DFT results

## Sn₃Ge₈Si (space group Pmm2, No. 25), Ge-site In (site 5 of 8), 1 in 16
DFT-PBEsol results
density of electronic states g(E) within roughly 0.4 eV on either side of the Fermi level: 0.139 states/eV per atom

## Co₃Mn₅ (space group Cmmm, No. 65), neutral vacancy on the Co sublattice (next to 4 Co and 8 Mn), 32-atom cell
DFT (r2SCAN) results
density of electronic states g(E) within roughly 0.4 eV on either side of the Fermi level: 0.919 states/eV per atom
spin polarization near the Fermi level: -31.03 %
total spin magnetic moment of the cell: 86.91 μ_B
largest on-site spin moment: 3.389 μ_B

## Co₇Rh₆Ir (space group P3m1, No. 156)
HISS results
remark: doubtful: the cell isn't fully relaxed
density of electronic states g(E) within roughly 0.4 eV on either side of the Fermi level: 0.404 states/eV per atom
spin polarization near the Fermi level: -33.08 %
largest on-site spin moment: 2.500 μ_B

## Ga₂AuPt (space group P3̄m1, No. 164)
hybrid DFT (HSE06) results
density of electronic states g(E) within roughly 0.4 eV on either side of the Fermi level: 0.303 states/eV per atom

## FeRh2S4 (space group Fd-3m)
MS2 results
density of electronic states g(E) within roughly 0.4 eV on either side of the Fermi level: 0.625 states/eV per atom

## D019 SnNi₃
TM results
density of electronic states g(E) within roughly 0.4 eV on either side of the Fermi level: 0.844 states/eV per atom

## SnLa₆P₂Se₃ (space group P1̄, No. 2), Se-site S (site 1 of 2), 1 in 9
DFT-PBEsol results
density of electronic states g(E) within roughly 0.4 eV on either side of the Fermi level: 0.395 states/eV per atom

## CoRh₅La₈ (space group I4̄, No. 82)
HSE12s results
density of electronic states g(E) within roughly 0.4 eV on either side of the Fermi level: 0.469 states/eV per atom

## Nb₄O₅ (space group P4₂/nmc, No. 137), O-site N (site 1 of 2), 10% N
DFT (LDA) results
density of electronic states g(E) within roughly 0.4 eV on either side of the Fermi level: 0.351 states/eV per atom

## InTi₃S₆ (space group R3̄, No. 148), In-site Sc, 1 in 4
r2SCAN+rVV10 results
remark: doubtful
density of electronic states g(E) within roughly 0.4 eV on either side of the Fermi level: 0.570 states/eV per atom

## C11b AlCr₂ (space group I4/mmm, No. 139), Cr-site Ag, 1 in 18
DFT (r2SCAN) results
density of electronic states g(E) within roughly 0.4 eV on either side of the Fermi level: 0.674 states/eV per atom

## CoAu2In2 (space group P3m1), Cu substituting for Au (11-fold site), 1 in 12
HSEsol results
density of electronic states g(E) within roughly 0.4 eV on either side of the Fermi level: 0.241 states/eV per atom
spin polarization near the Fermi level: -18.49 %
total spin magnetic moment of the cell: 11.79 μ_B
largest on-site spin moment: 2.030 μ_B